Computed values

We ran HSE06 + spin-orbit coupling on holes in In2WO6 (P42/mnm) and found that its thermoelectric power (TEP) at 600 K with doping of 1e+18 per cubic centimetre is 682 uV/K, its thermoelectric power (TEP) at 600 K with doping of 1e+19 per cubic centimetre is 484 uV/K, its thermoelectric power (TEP) at 600 K with doping of 1e+20 per cubic centimetre is 290 uV/K and its thermoelectric power (TEP) at 600 K with doping of 1e+21 per cubic centimetre is 130 uV/K.

We ran r2SCAN + spin-orbit coupling on electrons as charge carriers in BeGeAsP (Cc) (remark: The undoped crystal's own electrons and holes change the coefficient by 10 μV/K or more up to 10¹⁸ per cm³ at 900 K, and the second set's often at heavier doping and lower temperature too. Those values hang on the gap, and on giving electrons and holes the same relaxation time. r2SCAN usually makes a gap too narrow. HSE06 gives these bands a gap of 1.33 eV) and found that its thermoelectric power (TEP) at 600 K with doping of 1e+18 per cubic centimetre is -530 uV/K, its thermoelectric power (TEP) at 600 K with doping of 1e+19 per cubic centimetre is -335 uV/K, its thermoelectric power (TEP) at 600 K with doping of 1e+20 per cubic centimetre is -163 uV/K and its thermoelectric power (TEP) at 600 K with doping of 1e+21 per cubic centimetre is -71 uV/K.